DFT (PBE) predicts that LaBiScAlO6 (I-4) has a mean electron effective mass of 0.36 electron masses.

r2SCAN meta-GGA gives O substituting for C (site 3 of 3) in Hf8C5 (R-3m) (1 in 10) a substitution energy of -3.58 eV.

DFT (PBEsol) predicts that IrCoCu2Al4 (Cmm2) has a density of states within about 0.4 eV of the Fermi level of 0.103 states/eV per atom.

DFT-LDA predicts that the platinum lithium hydride PtLi2H2 (I4/mmm) has a density of states within about 0.4 eV of the Fermi level of 0.107 states/eV per atom.

PET-OMAD-S (machine-learned potential) predicts that the (100) In3PAsSb surface (Imm2) (4.3 Å film) has a surface energy of 0.45 J/m².

SevenNet-0 (machine-learned potential) gives a neutral missing O atom (next to 2 Ti) in lithium bismuth titanium oxide LiBiTi2O6 (Pm) (30-atom cell, from the pure elements) a formation energy of 5.11 eV.

PBE+D3(BJ) predicts that I substituting for S (site 1 of 3) in Zr2S3Se (P3m1) (1 in 12) has a lattice constant a of 3.657 Å, a lattice constant c of 11.92 Å, a mean distance from the doped site to its 3 nearest neighbours of 2.945 Å and a change in volume per atom of 3.151 %.

r2SCAN+D3(BJ) predicts that an atomically thin sheet of In2SeS (P3m1) (2 layers) has a theoretical smallest direct gap of 1.602 eV.

DFT (PBEsol) gives Sb substituting for Si in yttrium ruthenium silicide YRu2Si2 (I4/mmm) (1 in 10) a density of states within about 0.4 eV of the Fermi level of 0.505 states/eV per atom.

LAK predicts that the (11-20) surface of indium gallium nitride InGaN2 (R-3m) (9.4 Å film) (remark: doubtful: it includes the strain energy of another functional's geometry) has a surface energy of 1.39 J/m².

PBE+D3(BJ) gives a sheet of TiSnS2Se2 (Pm) (2 layers) a mean distance to the nearest neighbour of 2.505 Å, a height between the outermost atoms of 8.955 Å and a mean spacing of the layers of 5.931 Å.

MACE-MPA-0 (machine-learned potential) predicts that O substituting for B in Th3B2C3 (P2/m) (1 in 8) has a substitution energy of -1.40 eV.